First-principles data

Calculations on a free-standing (001) film of 6 cation layers cut from polar orthorhombic (Pca21) ZrO2 (polar axis c, at -1.5% biaxial strain, bare, faces named by its polarization as cut) with one-shot HSE06 on r2SCAN+rVV10 orbitals and geometries (remark: not checked against measurements) yield an excess energy of the equally strained parent bulk over the zero-strain bulk monoclinic polymorph (P21/c) of 80.7 meV per cation. Calculations on a substrate-free HfO₂ film with a thickness of 8 cation layers, cut parallel to the (011) plane of the polar Pca21 crystal (ε_biaxial = -3%, 1 OH⁻(ads) on P+ and 1 H⁺(ads) on P− per cell of area 35 Å², polar axis ∥ [001]) with r2SCAN on r2SCAN+rVV10 geometries (remark: not checked against measurements) yield an excess energy of the equally strained parent bulk over the zero-strain bulk monoclinic polymorph (P21/c) of 153.5 meV per cation.